Relaxed structures from a DFT study of CH3CH2CH2 adsorbed on Al-terminated D023-ZrAl3(110)

They can include metastable forms and reference structures, such as a clean host or a free molecule. Learned potentials proposed many of the starting structures, and made any amorphous part.

A slab (Al66C3H7Zr18), relaxed in rev-vdW-DF2 with the first 48 atoms held:
94
Lattice="12.1265 0 0 -0.2084 12.1247 0 0 0 27.5" pbc="T T F"
Al 6.063 0 6
Al 0.993 1.01 6
Al 8.05 2.021 6
Al 2.979 3.031 6
Al 10.036 4.042 6
Al 4.966 5.052 6
Al -0.104 6.062 6
Al 6.952 7.073 6
Al 1.882 8.083 6
Al 8.938 9.094 6
Al 3.869 10.104 6
Al 10.925 11.114 6
Al 3.529 0.505 7.417
Zr 10.662 1.439 7.417
Zr 5.437 2.602 7.417
Al 0.444 3.537 7.417
Al 7.502 4.546 7.417
Zr 2.508 5.481 7.417
Zr 9.41 6.644 7.417
Al 4.416 7.579 7.417
Al 11.474 8.588 7.417
Zr 6.481 9.523 7.417
Zr 1.256 10.685 7.417
Al 8.389 11.62 7.417
Al 6.063 0 8.834
Al 0.993 1.01 8.834
Al 8.05 2.021 8.834
Al 2.979 3.031 8.834
Al 10.036 4.042 8.834
Al 4.966 5.052 8.834
Al -0.104 6.062 8.834
Al 6.952 7.073 8.834
Al 1.882 8.083 8.834
Al 8.938 9.094 8.834
Al 3.869 10.104 8.834
Al 10.925 11.114 8.834
Zr 3.451 0.581 10.25
Al 10.584 1.516 10.25
Al 5.515 2.525 10.25
Zr 0.522 3.46 10.25
Zr 7.423 4.623 10.25
Al 2.43 5.558 10.25
Al 9.488 6.567 10.25
Zr 4.495 7.502 10.25
Zr 11.396 8.665 10.25
Al 6.403 9.599 10.25
Al 1.334 10.608 10.25
Zr 8.467 11.543 10.25
Al 6.062 0.003 11.586
Al 8.044 2.021 11.587
Al 10.037 4.037 11.582
Al -0.101 6.061 11.585
Al 1.882 8.077 11.588
Al 3.865 10.104 11.585
Al 1.004 1.021 11.72
Al 2.969 3.019 11.713
Al 4.986 5.074 11.743
Al 6.959 7.08 11.679
Al 8.958 9.114 11.722
Al 10.912 11.101 11.72
Zr 10.644 1.445 13.047
Zr 2.501 5.474 13.043
Zr 9.431 6.631 13.039
Zr 6.469 9.542 13.043
Zr 1.262 10.666 13.047
Zr 5.428 2.601 13.054
Al 3.463 0.554 13.402
Al 0.498 3.469 13.409
Al 7.392 4.64 13.424
Al 4.506 7.474 13.415
Al 11.418 8.643 13.42
Al 8.446 11.563 13.422
Al 6.056 0.017 14.236
Al 8.033 2.038 14.236
Al 10.026 4.039 14.229
Al -0.089 6.054 14.234
Al 1.899 8.064 14.238
Al 3.864 10.097 14.234
Al 0.997 1.011 14.526
Al 2.955 2.997 14.513
Al 7.005 7.124 14.46
Al 8.957 9.109 14.539
Al 10.912 11.1 14.536
Al 4.949 5.046 14.799
H 7.623 4.358 16.473
C 4.992 5.328 16.804
H 3.919 5.312 17.07
H 5.349 6.341 17.068
H 5.486 3.259 17.268
C 7.277 4.443 17.518
C 5.762 4.275 17.61
H 7.586 5.435 17.885
H 7.81 3.683 18.109
H 5.464 4.326 18.673

A slab (Al66C3H7Zr18), relaxed in rev-vdW-DF2 with the first 48 atoms held:
94
Lattice="12.1265 0 0 -0.2084 12.1247 0 0 0 27.5" pbc="T T F"
Al 6.063 0 6
Al 0.993 1.01 6
Al 8.05 2.021 6
Al 2.979 3.031 6
Al 10.036 4.042 6
Al 4.966 5.052 6
Al -0.104 6.062 6
Al 6.952 7.073 6
Al 1.882 8.083 6
Al 8.938 9.094 6
Al 3.869 10.104 6
Al 10.925 11.114 6
Al 3.529 0.505 7.417
Zr 10.662 1.439 7.417
Zr 5.437 2.602 7.417
Al 0.444 3.537 7.417
Al 7.502 4.546 7.417
Zr 2.508 5.481 7.417
Zr 9.41 6.644 7.417
Al 4.416 7.579 7.417
Al 11.474 8.588 7.417
Zr 6.481 9.523 7.417
Zr 1.256 10.685 7.417
Al 8.389 11.62 7.417
Al 6.063 0 8.834
Al 0.993 1.01 8.834
Al 8.05 2.021 8.834
Al 2.979 3.031 8.834
Al 10.036 4.042 8.834
Al 4.966 5.052 8.834
Al -0.104 6.062 8.834
Al 6.952 7.073 8.834
Al 1.882 8.083 8.834
Al 8.938 9.094 8.834
Al 3.869 10.104 8.834
Al 10.925 11.114 8.834
Zr 3.451 0.581 10.25
Al 10.584 1.516 10.25
Al 5.515 2.525 10.25
Zr 0.522 3.46 10.25
Zr 7.423 4.623 10.25
Al 2.43 5.558 10.25
Al 9.488 6.567 10.25
Zr 4.495 7.502 10.25
Zr 11.396 8.665 10.25
Al 6.403 9.599 10.25
Al 1.334 10.608 10.25
Zr 8.467 11.543 10.25
Al 6.062 0.002 11.585
Al 8.044 2.02 11.589
Al 10.036 4.037 11.584
Al -0.101 6.061 11.585
Al 1.881 8.077 11.587
Al 3.865 10.104 11.584
Al 1.003 1.021 11.72
Al 2.968 3.019 11.714
Al 4.985 5.072 11.743
Al 6.959 7.081 11.676
Al 8.958 9.114 11.723
Al 10.912 11.101 11.719
Zr 10.644 1.445 13.047
Zr 5.43 2.594 13.046
Zr 2.501 5.472 13.047
Zr 9.43 6.632 13.038
Zr 6.469 9.542 13.043
Zr 1.262 10.667 13.046
Al 3.461 0.556 13.407
Al 0.494 3.471 13.404
Al 7.39 4.639 13.426
Al 4.512 7.468 13.43
Al 11.419 8.643 13.417
Al 8.447 11.564 13.42
Al 6.056 0.014 14.233
Al 8.031 2.038 14.239
Al 10.026 4.039 14.231
Al -0.091 6.056 14.232
Al 1.899 8.065 14.236
Al 3.865 10.094 14.232
Al 0.995 1.013 14.526
Al 2.947 3.002 14.513
Al 7.016 7.134 14.465
Al 8.959 9.11 14.537
Al 10.912 11.1 14.534
Al 4.935 5.018 14.785
C 5.173 5.306 16.767
H 6.741 6.813 16.782
H 7.335 5.152 16.934
H 4.364 5.988 17.089
H 4.96 4.329 17.242
C 6.521 5.825 17.262
C 6.603 6.031 18.776
H 7.585 6.419 19.083
H 5.831 6.738 19.116
H 6.435 5.077 19.299

A slab (Al66C3H7Zr18), relaxed in rev-vdW-DF2 with the first 48 atoms held:
94
Lattice="12.1265 0 0 -0.2084 12.1247 0 0 0 27.5" pbc="T T F"
Al 6.063 0 6
Al 0.993 1.01 6
Al 8.05 2.021 6
Al 2.979 3.031 6
Al 10.036 4.042 6
Al 4.966 5.052 6
Al -0.104 6.062 6
Al 6.952 7.073 6
Al 1.882 8.083 6
Al 8.938 9.094 6
Al 3.869 10.104 6
Al 10.925 11.114 6
Al 3.529 0.505 7.417
Zr 10.662 1.439 7.417
Zr 5.437 2.602 7.417
Al 0.444 3.537 7.417
Al 7.502 4.546 7.417
Zr 2.508 5.481 7.417
Zr 9.41 6.644 7.417
Al 4.416 7.579 7.417
Al 11.474 8.588 7.417
Zr 6.481 9.523 7.417
Zr 1.256 10.685 7.417
Al 8.389 11.62 7.417
Al 6.063 0 8.834
Al 0.993 1.01 8.834
Al 8.05 2.021 8.834
Al 2.979 3.031 8.834
Al 10.036 4.042 8.834
Al 4.966 5.052 8.834
Al -0.104 6.062 8.834
Al 6.952 7.073 8.834
Al 1.882 8.083 8.834
Al 8.938 9.094 8.834
Al 3.869 10.104 8.834
Al 10.925 11.114 8.834
Zr 3.451 0.581 10.25
Al 10.584 1.516 10.25
Al 5.515 2.525 10.25
Zr 0.522 3.46 10.25
Zr 7.423 4.623 10.25
Al 2.43 5.558 10.25
Al 9.488 6.567 10.25
Zr 4.495 7.502 10.25
Zr 11.396 8.665 10.25
Al 6.403 9.599 10.25
Al 1.334 10.608 10.25
Zr 8.467 11.543 10.25
Al 6.062 0.003 11.586
Al 8.044 2.021 11.586
Al 10.037 4.037 11.582
Al -0.101 6.062 11.585
Al 1.882 8.077 11.588
Al 3.865 10.104 11.585
Al 1.004 1.02 11.72
Al 2.969 3.019 11.714
Al 4.986 5.074 11.744
Al 6.959 7.079 11.679
Al 8.958 9.113 11.722
Al 10.912 11.101 11.72
Zr 10.644 1.444 13.047
Zr 2.501 5.473 13.043
Zr 9.431 6.631 13.04
Zr 6.469 9.542 13.043
Zr 1.262 10.666 13.047
Zr 5.428 2.601 13.053
Al 3.463 0.554 13.402
Al 0.499 3.469 13.409
Al 7.391 4.64 13.423
Al 4.506 7.473 13.415
Al 11.418 8.642 13.42
Al 8.447 11.563 13.422
Al 6.056 0.016 14.236
Al 8.033 2.037 14.234
Al 10.026 4.038 14.228
Al -0.089 6.054 14.234
Al 1.898 8.064 14.238
Al 3.864 10.096 14.234
Al 0.997 1.011 14.526
Al 2.955 2.997 14.513
Al 7.005 7.124 14.46
Al 8.956 9.109 14.539
Al 10.912 11.1 14.536
Al 4.949 5.046 14.798
H 7.596 4.272 16.475
C 4.999 5.325 16.803
H 3.926 5.349 17.069
H 5.395 6.321 17.073
H 5.42 3.236 17.25
C 7.248 4.354 17.519
C 5.729 4.238 17.603
H 7.591 5.33 17.901
H 7.752 3.568 18.102
H 5.426 4.288 18.665

A slab (Al66C3H7Zr18), relaxed in rev-vdW-DF2 with the first 48 atoms held:
94
Lattice="12.1265 0 0 -0.2084 12.1247 0 0 0 27.5" pbc="T T F"
Al 6.063 0 6
Al 0.993 1.01 6
Al 8.05 2.021 6
Al 2.979 3.031 6
Al 10.036 4.042 6
Al 4.966 5.052 6
Al -0.104 6.062 6
Al 6.952 7.073 6
Al 1.882 8.083 6
Al 8.938 9.094 6
Al 3.869 10.104 6
Al 10.925 11.114 6
Al 3.529 0.505 7.417
Zr 10.662 1.439 7.417
Zr 5.437 2.602 7.417
Al 0.444 3.537 7.417
Al 7.502 4.546 7.417
Zr 2.508 5.481 7.417
Zr 9.41 6.644 7.417
Al 4.416 7.579 7.417
Al 11.474 8.588 7.417
Zr 6.481 9.523 7.417
Zr 1.256 10.685 7.417
Al 8.389 11.62 7.417
Al 6.063 0 8.834
Al 0.993 1.01 8.834
Al 8.05 2.021 8.834
Al 2.979 3.031 8.834
Al 10.036 4.042 8.834
Al 4.966 5.052 8.834
Al -0.104 6.062 8.834
Al 6.952 7.073 8.834
Al 1.882 8.083 8.834
Al 8.938 9.094 8.834
Al 3.869 10.104 8.834
Al 10.925 11.114 8.834
Zr 3.451 0.581 10.25
Al 10.584 1.516 10.25
Al 5.515 2.525 10.25
Zr 0.522 3.46 10.25
Zr 7.423 4.623 10.25
Al 2.43 5.558 10.25
Al 9.488 6.567 10.25
Zr 4.495 7.502 10.25
Zr 11.396 8.665 10.25
Al 6.403 9.599 10.25
Al 1.334 10.608 10.25
Zr 8.467 11.543 10.25
Al 6.065 0.006 11.587
Al 8.047 2.022 11.585
Al 10.034 4.046 11.582
Al -0.098 6.063 11.586
Al 1.883 8.081 11.585
Al 3.872 10.105 11.585
Al 0.987 1.004 11.681
Al 2.961 3.01 11.744
Al 4.977 5.064 11.714
Al 6.941 7.063 11.72
Al 8.951 9.107 11.72
Al 10.905 11.094 11.723
Zr 10.642 1.451 13.04
Zr 5.445 2.611 13.044
Zr 2.515 5.485 13.05
Zr 9.427 6.639 13.046
Zr 6.474 9.541 13.047
Zr 1.267 10.665 13.042
Al 3.436 0.614 13.42
Al 0.557 3.441 13.436
Al 7.449 4.614 13.407
Al 4.483 7.527 13.405
Al 11.416 8.645 13.419
Al 8.445 11.565 13.418
Al 6.045 0.019 14.236
Al 8.036 2.029 14.234
Al 10.047 4.045 14.229
Al -0.088 6.047 14.233
Al 1.888 8.068 14.234
Al 3.871 10.113 14.233
Al 0.935 0.949 14.47
Al 4.993 5.082 14.514
Al 6.949 7.071 14.526
Al 8.951 9.109 14.535
Al 10.905 11.098 14.538
Al 3.001 3.058 14.806
H 0.332 3.67 16.502
C 2.943 2.645 16.784
H 1.214 1.315 16.86
H 3.728 1.88 16.923
H 3.306 3.552 17.304
C 1.633 2.184 17.426
C 0.574 3.279 17.504
H 11.766 2.915 17.957
H 0.94 4.126 18.107
H 1.815 1.78 18.439

A slab (Al66C3H7Zr18), relaxed in rev-vdW-DF2 with the first 48 atoms held:
94
Lattice="12.1265 0 0 -0.2084 12.1247 0 0 0 27.5" pbc="T T F"
Al 6.063 0 6
Al 0.993 1.01 6
Al 8.05 2.021 6
Al 2.979 3.031 6
Al 10.036 4.042 6
Al 4.966 5.052 6
Al -0.104 6.062 6
Al 6.952 7.073 6
Al 1.882 8.083 6
Al 8.938 9.094 6
Al 3.869 10.104 6
Al 10.925 11.114 6
Al 3.529 0.505 7.417
Zr 10.662 1.439 7.417
Zr 5.437 2.602 7.417
Al 0.444 3.537 7.417
Al 7.502 4.546 7.417
Zr 2.508 5.481 7.417
Zr 9.41 6.644 7.417
Al 4.416 7.579 7.417
Al 11.474 8.588 7.417
Zr 6.481 9.523 7.417
Zr 1.256 10.685 7.417
Al 8.389 11.62 7.417
Al 6.063 0 8.834
Al 0.993 1.01 8.834
Al 8.05 2.021 8.834
Al 2.979 3.031 8.834
Al 10.036 4.042 8.834
Al 4.966 5.052 8.834
Al -0.104 6.062 8.834
Al 6.952 7.073 8.834
Al 1.882 8.083 8.834
Al 8.938 9.094 8.834
Al 3.869 10.104 8.834
Al 10.925 11.114 8.834
Zr 3.451 0.581 10.25
Al 10.584 1.516 10.25
Al 5.515 2.525 10.25
Zr 0.522 3.46 10.25
Zr 7.423 4.623 10.25
Al 2.43 5.558 10.25
Al 9.488 6.567 10.25
Zr 4.495 7.502 10.25
Zr 11.396 8.665 10.25
Al 6.403 9.599 10.25
Al 1.334 10.608 10.25
Zr 8.467 11.543 10.25
Al 8.046 2.02 11.584
Al 10.035 4.045 11.584
Al 12.016 6.063 11.585
Al 1.882 8.079 11.585
Al 3.871 10.103 11.585
Al 5.854 12.118 11.588
Al 1.013 1.03 11.721
Al 2.967 3.017 11.72
Al 4.976 5.062 11.72
Al 6.941 7.061 11.714
Al 8.959 9.115 11.743
Al 10.932 11.121 11.68
Zr 10.651 1.461 13.04
Zr 5.444 2.584 13.047
Zr 2.49 5.486 13.046
Zr 9.402 6.64 13.05
Zr 6.474 9.514 13.045
Zr 1.277 10.673 13.042
Al 3.474 0.559 13.42
Al 0.503 3.48 13.423
Al 7.433 4.6 13.413
Al 4.469 7.512 13.406
Al 11.367 8.678 13.426
Al 8.481 11.514 13.418
Al 8.046 2.014 14.233
Al 10.03 4.056 14.231
Al 12.008 6.077 14.233
Al 1.874 8.079 14.234
Al 3.885 10.096 14.235
Al 5.874 12.106 14.237
Al 1.011 1.027 14.538
Al 2.968 3.017 14.536
Al 4.966 5.054 14.527
Al 6.92 7.046 14.517
Al 10.976 11.169 14.46
Al 8.929 9.079 14.792
H 9.731 6.67 16.692
C 9.02 9.391 16.789
H 8.401 10.29 16.964
H 10.047 9.653 17.104
H 7.549 7.843 17.222
C 8.514 8.214 17.632
C 9.509 7.059 17.7
H 10.462 7.393 18.141
H 9.127 6.224 18.305
H 8.278 8.553 18.657
